AlCl₃* on Al₃Ti(110) (Al-terminated) with 17.9 Ti per nm² pre-adsorbed (in-plane cell area 1.4 nm²) was studied in optB88-vdW//rev-vdW-DF2 (remark: the same calculation in rev-vdW-DF2 missed its lab check on clean surfaces; the surface itself rearranges; the program warned about an electronic state; an adsorbed state may be short-lived; it may split as it lands), where its energy of adsorption (negative = exothermic) equals -3.44 eV and its adsorption energy difference from the bare surface (positive if weaker) equals -1.39 eV. N$_{2}$H$_{4}$ adsorbed on the (211) face of iridium already covered with 1.6 cyclopentadienyl ligands per square nanometer (surface cell area 1.82 nm²) was studied in r²SCAN+rVV10//rev-vdW-DF2 (remark: the same calculation in rev-vdW-DF2 missed its lab check on clean surfaces), where its energy of adsorption (negative = exothermic) equals -1.87 eV. NH$_{2}$ adsorbed on the bare (111) facet of Ag (adsorbed without dissociation, 0.87/nm²) was studied in rev-vdW-DF2 (remark: the same calculation in r2SCAN+rVV10 missed its lab check), where its adsorption energy, defined as E(adsorbate/surface) − E(surface) − E(free adsorbate) equals -1.94 eV. Within optB88-vdW//rev-vdW-DF2, TaF4 adsorbed on Si-terminated TaSi2(10-12) precovered with 15.7 Si per nm² (1.53 nm² cell) (remark: the same calculation in rev-vdW-DF2 missed its lab check on clean surfaces; the surface itself rearranges; the layer rearranges into a lower form than its reference; the layer is metastable) is found to have an energy of adsorption (negative = exothermic) of -1.88 eV. CH3 adsorbed on Al/Ir-terminated IrAl(110) precovered with 2.9 CH2CHCH2 per nm² (1.02 nm² cell) was studied in RPBE//rev-vdW-DF2 (remark: the same calculation in rev-vdW-DF2 missed its lab check on clean surfaces), where its energy of adsorption (negative = exothermic) equals -1.49 eV and its adsorption energy difference from the bare surface (positive if weaker) equals 0.08 eV. SiH2Cl2 adsorbed on Si-terminated MnP-type RhSi(011) (axes b < a < c) precovered with 4.4 PF3 per nm² (surface cell area 1.58 nm²) was studied in RPBE//rev-vdW-DF2 (remark: the same calculation in rev-vdW-DF2 missed its lab check on clean surfaces), where its energy of adsorption (negative = exothermic) equals 0.15 eV. Within r²SCAN+rVV10//rev-vdW-DF2, MoCp(CO)2(NO) adsorbed on Mo(110) precovered with 4.6 O per nm² (surface cell area 1.75 nm²) (remark: the same calculation in rev-vdW-DF2 missed its lab check on clean surfaces) is found to have an energy of adsorption (negative = exothermic) of -6.65 eV. Al(CH$_{3}$)$_{3}$_ad on the RhAl(110) facet terminated by both Al and Rh and already bearing CH$_{3}$ at a surface density of 7.9 nm⁻² (surface cell area 1.01 nm²) was studied in rev-vdW-DF2 (remark: this method missed its lab check on clean surfaces; an adsorbed state may be short-lived), where its energy of adsorption (negative = exothermic) equals -0.53 eV. Within rev-vdW-DF2, SiH3CH3 adsorbed on Ni/Si-terminated NiSi(111) precovered with 0.6 iPr-dad per nm² (1.54 nm² cell, iPr-dad: 1,4-diisopropyl-1,4-diazabutadiene) (remark: this method missed its lab check on clean surfaces; an adsorbed state may be short-lived) is found to have an energy of adsorption (negative = exothermic) of -0.39 eV. N$_{2}$H$_{4}$ adsorbed on Ru(10$\bar{1}$5) precovered with 2.2 tmm per nm² (1.35 nm² cell, tmm: trimethylenemethane) was studied in r²SCAN+rVV10//rev-vdW-DF2 (remark: the same calculation in rev-vdW-DF2 missed its lab check on clean surfaces; the layer rearranges into a lower form than its reference; the layer has a lower arrangement that the search missed; the search may have missed a lower arrangement of the layer), where its energy of adsorption (negative = exothermic) equals -1.96 eV. Within rev-vdW-DF2//r²SCAN+rVV10, acetic acid adsorbed on β-Si3N4(0001) with 6.0 Cl and 6.0 NH per nm² (coverage 0.67 per nm², intact) (remark: not checked against measurements) is found to have an adsorption energy, defined as E(adsorbate/surface) − E(surface) − E(free adsorbate) of -0.26 eV. SiHMe3 adsorbed on bare rutile TiO2(110) (adsorbed without dissociation, 0.87/nm²) was studied in HSE06-D3//r²SCAN+rVV10 (remark: not checked against measurements; depends on the slab's thickness; at best metastable, as a reacted form is lower in r2SCAN+rVV10), where its adsorption energy, defined as E(adsorbate/surface) − E(surface) − E(free adsorbate) equals -1.12 eV. W(NtBu)2(NMe2)2 adsorbed on hydroxylated rutile SnO2(110), with 4.7 terminal OH and 4.7 bridging OH per nm² (coverage 0.58 per nm², intact) was studied in HSE06-D3//r²SCAN+rVV10 (remark: not checked against measurements; the gap nearly closes, so it's sensitive to the cell and method; depends on the slab's thickness; at best metastable, as a reacted form is lower in r2SCAN+rVV10), where its adsorption energy, defined as E(adsorbate/surface) − E(surface) − E(free adsorbate) equals -1.00 eV. Within rev-vdW-DF2//r²SCAN+rVV10, CF$_{2}$ adsorbate on hydroxylated α-phase Al$_{2}$O$_{3}$(1$\bar{1}$02) with surface densities of 4.1 nm⁻² terminal OH and 4.1 nm⁻² bridging OH (adsorbed without dissociation, 0.82/nm²) (remark: not checked against measurements; at best metastable, as a reacted form is lower in r2SCAN+rVV10) is found to have an adsorption energy, defined as E(adsorbate/surface) − E(surface) − E(free adsorbate) of -1.56 eV. Within rev-vdW-DF2, CO adsorbed on Si-terminated tetragonal MoSi2(112) precovered with 9.7 CO per nm² (surface cell area 1.24 nm²) (remark: this method missed its lab check on clean surfaces; the surface itself rearranges; the layer rearranges into a lower form than its reference; the layer has a lower arrangement that the search missed; may include a further rebuilding of the surface) is found to have an energy of adsorption (negative = exothermic) of 0.33 eV and an adsorption energy difference from the bare surface (positive if weaker) of 1.09 eV. AlEt3 adsorbed on bare AlN(10-10) (adsorbed without dissociation, 1.08/nm²) was studied in ωB97M-V//r²SCAN+rVV10 (remark: not checked against measurements; partly dissociated, with a bond stretched by over 18%; counts from the monomer, though the vapour can be largely dimers; at best metastable, as a reacted form is lower in r2SCAN+rVV10), where its adsorption energy, defined as E(adsorbate/surface) − E(surface) − E(free adsorbate) equals -3.67 eV. SiH3CH3 adsorbed on Si-terminated PtSi(011) (axes b < a < c) precovered with 6.3 Cl per nm² (1.58 nm² cell) was studied in r²SCAN+rVV10//rev-vdW-DF2 (remark: the same calculation in rev-vdW-DF2 missed its lab check on clean surfaces; the surface itself rearranges), where its energy of adsorption (negative = exothermic) equals -0.23 eV and its adsorption energy difference from the bare surface (positive if weaker) equals 0.09 eV. Within HSE06-D3//r²SCAN+rVV10, aniline adsorbed on GaAs(110), with one OH on each top Ga and one H on each top As (adsorbed without dissociation, 0.74/nm²) (remark: not checked against measurements; the clean slab may have lower forms; a bond of the surface opens) is found to have an adsorption energy, defined as E(adsorbate/surface) − E(surface) − E(free adsorbate) of -0.87 eV. Within optB88-vdW//rev-vdW-DF2, NH3 adsorbed on Al-terminated D023-ZrAl3(110) (remark: the same calculation in rev-vdW-DF2 missed its lab check) is found to have an energy of adsorption (negative = exothermic) of -0.92 eV. Within ωB97M-V//r²SCAN+rVV10, EtSH adsorbed on α-cristobalite SiO2(101) with 4.9 OCH3 per nm² (adsorbed without dissociation, 0.61/nm²) (remark: not checked against measurements; distant slab atoms move, so it may depend on the cell's size; at best metastable, as a reacted form is lower in r2SCAN+rVV10) is found to have an adsorption energy, defined as E(adsorbate/surface) − E(surface) − E(free adsorbate) of -0.47 eV. Within RPBE//rev-vdW-DF2, Co(Me-amd)2 adsorbed on Si-terminated CoSi2(111) precovered with 8.1 Cl per nm² (1.49 nm² cell, Me-amd: N,N'-dimethylacetamidinate) (remark: the same calculation in rev-vdW-DF2 missed its lab check on clean surfaces; the surface itself rearranges; includes a transfer of charge that depends on the cell, and is probably overstated) is found to have an energy of adsorption (negative = exothermic) of -0.51 eV. Within r²SCAN+rVV10, SF6 adsorbed on amorphous HfO2 with 6.7 F per nm² (coverage 0.84 per nm², intact) (remark: not checked against measurements; one small patch, and a learned potential made the glass; the surface is metastable, as it has a lower form) is found to have an adsorption energy, defined as E(adsorbate/surface) − E(surface) − E(free adsorbate) of -0.54 eV. adsorbed HCN on tetragonal WSi$_{2}$(112) (Si termination, 12.1 N/nm² preadsorbed) (surface cell area 1.24 nm²) was studied in optB88-vdW//rev-vdW-DF2 (remark: the same calculation in rev-vdW-DF2 missed its lab check on clean surfaces; the surface itself rearranges; the layer rearranges into a lower form than its reference; the layer has a lower arrangement that the search missed; may include a further rebuilding of the surface), where its energy of adsorption (negative = exothermic) equals -2.13 eV. RhCl(CO)2 adsorbed on Rh(211) precovered with 5.6 Al per nm² (1.07 nm² cell) was studied in rev-vdW-DF2 (remark: this method missed its lab check on clean surfaces; a ligand is bound by another atom than usual; an adsorbed state may be short-lived; it may split as it lands), where its energy of adsorption (negative = exothermic) equals -4.30 eV and its adsorption energy difference from the bare surface (positive if weaker) equals 0.08 eV.